First-principles data

Q: What does r²SCAN give for Gd-doped wurtzite GaN with Gd on 41.7% of cation sites (zero external stress, random alloy modelled by one Ga28Gd20N48 SQS) (remark: the same calculation in HSE06 missed its lab check; 4f levels left out)?
A: The computed VBM–CBM gap (counting any defect levels) is 2.0 eV.

Q: What does r2SCAN+rVV10//rev-vdW-DF2 give for SiH3Cl(a) → SiH2Cl(a) + H(a) on the Mo(111) facet (remark: not checked against measurements)?
A: The reaction energy relative to isolated adsorbed species, without coadsorbate interactions is -1.76 eV.

Q: What does HSE06 on r2SCAN geometries give for the O atom (of those within 4 Å) whose 1s level changes most at an O vacancy holding one H (charge -1; with two electrons trapped on metals) in a-InGaZnO (In:Ga:Zn = 10:1:1) (remark: such values missed their lab check; a learned potential made the glass; most sites may ionize in a larger cell; some sites include a lasting rearrangement of the glass; most sites are probably less stable than at charge +1)?
A: The ¹⁷O C_Q magnitude (mean of 9 sites) is 4.01 MHz, the minimum magnitude of the ¹⁷O quadrupolar coupling constant C_Q over 9 sites is 0.73 MHz, the ¹⁷O C_Q magnitude (max of 9 sites) is 6.49 MHz and the 1σ scatter of absolute ¹⁷O C_Q values over 9 sites is 1.77 MHz.

Task: estimate the optB88-vdW//r2SCAN+rVV10 result for MoCl5 adsorbed on a full inhibitor layer of acetylacetone (enol) (bound by Hacac → C5H7O2* + ½ H2; 3.4 per nm²), less one molecule per cell, on bare TiN(100) (1.78 nm² cell) (remark: not checked against measurements).
Answer: adsorption energy for molecular (undissociated) adsorption, negative if favourable -2.95 eV

Q: What does RPBE//rev-vdW-DF2 give for the elementary step H2* → 2H* on Ru(0001) with an O precoverage of 11.8 × 10¹⁴ atoms/cm² (1.02 nm² of surface per periodic cell) (remark: not checked against measurements; a stray imaginary mode, so a lower structure may lie near)?
A: The reaction energy relative to isolated adsorbed species, without coadsorbate interactions is 0.02 eV.

Q: What does r²SCAN give for a Zn atom (with a share of the trapped electrons; neighbours O at 1.99, 1.99 and 2.17 Å; nearest metal Ga at 2.51 Å; 1.54 Å from the defect) at an O vacancy (charge 0; the missing O was bonded to 1 Ga and 2 Zn; nearest metals Zn at 1.5 Å, Ga at 1.6 Å, Zn at 1.8 Å, Zn at 3.4 Å and In at 3.6 Å) in a-InGaZnO (In:Ga:Zn = 1:1:4) (remark: a learned potential made the glass)?
A: The increase in s-electron count within the atomic sphere relative to the same atom without the defect is 0.06.

Task: estimate the PBEsol on r2SCAN geometries result for molybdenum diffusion by exchange with a vacancy in cubic Al3Sc (scandium trialuminide) (Pm-3m) (occupying the Al lattice site, associated with a missing Al atom) (remark: not checked against measurements).
Answer: solute–vacancy binding enthalpy at 0 K (positive when the pair is bound) 0.11 eV

Q: What does r2SCAN + Boltzmann transport with a constant mean free path give for cubic AgAuZn2 intermetallic (Fm-3m) (r2SCAN-optimized geometry) (remark: this method missed its lab check)?
A: The apparent carrier concentration from the magnitude of the mean Hall coefficient at 295 K is 12.1 ×10²² cm⁻³ and the carrier Hall mobility normalised to a mean free path of 1 nm at 295 K is 0.606 cm2/V·s.

Task: estimate the optB86b-vdW on r2SCAN geometries result for dissolved Ta in CuAl2 (I4/mcm) (rich limits set by the pure elements or spontaneous vacancies, ignoring other compounds) (remark: the same calculation in r2SCAN missed its lab check).
Answer: equilibrium activation energy Q for diffusion via Al vacancies in the Cu-rich limit, measured from its lowest-energy site 1.88 eV and equilibrium activation energy for diffusion by the Al vacancy mechanism, relative to its most stable site (Al-rich limit) 2.12 eV

Task: estimate the DD-PBE0 result for (O2)_i in a-InGaO (In:Ga = 1:1) (adjacent to a void, where the charge 0 state is a triplet O2 molecule with no metal bound to either O) (remark: a learned potential made the glass; not checked against measurements, and a related check on crystals missed; one site in one model; includes a lasting rearrangement of the glass).
Answer: charge-state transition level (2-/0) under the CBM 1.07 eV and charge-state transition level (2-/1-) under the CBM 1.44 eV

Q: What does r²SCAN give for the H_{i} defect in orthorhombic IrSi (iridium monosilicide) (Pnma) (another low-lying interstitial site, hydrogen adjacent to 3 iridium and 2 silicon atoms, 1.75 Å from the nearest iridium position in the perfect crystal)?
A: The lowest of the three local vibrational mode energies of H (host atoms fixed) is 48 meV, the H vibrational energy ħω (middle of three modes, frozen host lattice) is 91 meV and the vibrational quantum hν of H in a rigid host (stiffest of three modes) is 94 meV.

Q: What does B3LYP-D4/C-PCM give for the first transition state in the aqueous oxidation of the Si-C bond of Si(OSiH3)3-CH3 (a cluster model of a low-k organosilicate) by peracetic acid (3 further explicit waters, etchant at 1 mol/L, multistep oxidation; at this point: Si-O forms and 3 H transfers)?
A: The Si-C bond distance (bond to the leaving group) is 1.868 Å, the imag. freq. (abs. value) is 555 cm⁻¹, the Si···O distance for the bond being formed is 1.946 Å and the ∠(incoming group···central atom–leaving group) is 91 degrees.